Simulation summary

ωB97X-D3(BJ) predicts that the SnHCl3 + BH3 → SnH2Cl2 + BH2Cl ligand-exchange transition state in the gas phase (singlet-state reaction) has a B-Cl distance (forming bond) of 1.97 Å and a MBO of the forming B–Cl bond of 0.76.
r²SCAN+rVV10 gives XeF2 adsorbed on bare MgO(100) (coverage 0.71 per nm², intact) (remark: not checked against measurements; at best metastable, as a reacted form is lower in r2SCAN+rVV10) an adsorption energy (negative if bound) of -0.57 eV.